Ga5Ge7H41K12 [Pm]
functional: r2SCAN
bulk modulus: 13 GPa

C4FeTm2 [Ibam]
functional: r2SCAN
bulk modulus: 163 GPa

CrPRu (100) surface [Pnma]
functional: r2SCAN
surface formation energy: 2.03 J/m^2

Th2ScCPO2 [R3m]
functional: HSE06
computed band gap: 1.06 eV

CuMn4GaSe8 [F-43m], (210) surface
functional: r2SCAN
surface formation energy: 0.50 J/m^2

Ni2MoO5 [I41/amd]
functional: HSE06
average altermagnetic splitting ⟨ΔE⟩ from HSE06: 0.044 eV

IrSe5W [P-1]
functional: r2SCAN+rVV10
E_f: -0.40 eV per atom

CuGdO2 [R-3m]
functional: r2SCAN
density ρ: 6.56 g/cm³
energy above the lowest-energy combination of other phases: 22 meV atom⁻¹
cohesive energy E_c: 5.90 eV per atom

O7V2Zn2 [P-1]
functional: r2SCAN
modulus of rigidity (G): 41 GPa
Young modulus: 108 GPa

N5SiW3 [P-62m]
functional: r2SCAN
density ρ: 9.65 g/cm³
energy above the lowest-energy combination of other phases: 261 meV atom⁻¹
cohesive energy E_c: 6.32 eV per atom
density of states at the Fermi level: 0.16 per eV per atom

CaRh2O4 [Pnma]
functional: r2SCAN
density ρ: 6.74 g/cm³
cohesive energy E_c: 5.12 eV per atom

AcS2 [P4/mbm]
functional: r2SCAN
density ρ: 6.29 g/cm³
energy above the lowest-energy combination of other phases: 8 meV atom⁻¹
cohesive energy E_c: 5.30 eV per atom